SbB3N4 [Cm] was studied in DFT-LDA (remark: doubtful: it includes the strain energy of another functional's geometry), where its formation energy equals -0.80 eV/atom.
Within r2SCAN meta-GGA, BaScIn2O6 [R-3] is found to have a formation energy of -2.26 eV/atom.
Sn$_{3}$HfSSe$_{7}$ [Cm, No. 8] was studied in mBEEF (remark: doubtful: it includes the strain energy of another functional's geometry), where its formation energy equals -0.58 eV/atom.
Within DFT (PBEsol), Rh$_{2}$CuAl$_{3}$ [P4/mmm, No. 123] is found to have a formation energy of -0.81 eV/atom.
Within r2SCAN meta-GGA, Cd$_{3}$Be$_{2}$Se$_{4}$Te [R3m, No. 160] is found to have a formation energy of -0.61 eV/atom.
Within PET-OMat-S (machine-learned potential), ordered Sn$_{0.0625}$Ge$_{0.75}$Si$_{0.1875}$ [Pm, No. 6] is found to have a formation energy of 0.04 eV/atom.
Within GAM, Zr3Sc3Rh4In6 [Amm2] is found to have a formation energy of -0.50 eV/atom.
Within DFT-LDA, CdCu$_{8}$ [I4/mmm, No. 139] (remark: doubtful: it includes the strain energy of another functional's geometry) is found to have a formation energy of 0.04 eV/atom.
ordered Mg$_{0.75}$Zn$_{0.25}$S$_{0.25}$Te$_{0.75}$ [R3m, No. 160] was studied in DFT-LDA (remark: doubtful: it includes the strain energy of another functional's geometry), where its formation energy equals -0.84 eV/atom.
Within mBEEF, ordered In$_{0.375}$Ga$_{0.625}$As [R3m, No. 160] (R3m atomic arrangement with 38% mixed pairs) (remark: doubtful: it includes the strain energy of another functional's geometry) is found to have a formation energy of -0.36 eV/atom.
Within PET-OMat-S (machine-learned potential), Fe$_{4}$Cd$_{3}$Ge [P4/mmm, No. 123] is found to have a formation energy of 0.28 eV/atom.
Within r2SCAN+rVV10, Ti$_{3}$SSe$_{2}$Te$_{3}$ [P3m1, No. 156] is found to have a formation energy of -1.11 eV/atom.
BaAuN [C2/c, No. 15] was studied in PBEsol+D3(BJ) (remark: doubtful: it includes the strain energy of another functional's geometry), where its formation energy equals -0.34 eV/atom.
Nb$_{2}$TaSiGe$_{5}$ [C2, No. 5] was studied in LAK (remark: doubtful: it includes the strain energy of another functional's geometry), where its formation energy equals -0.21 eV/atom.
Ti2Cr3 [I4/mmm] was studied in MS-B86bl (remark: doubtful: it includes the strain energy of another functional's geometry), where its formation energy equals 0.15 eV/atom.
Li$_{2}$TiN$_{2}$ [P$\bar{3}$m1, No. 164] was studied in RPA@r2SCAN, where its formation energy equals -1.12 eV/atom.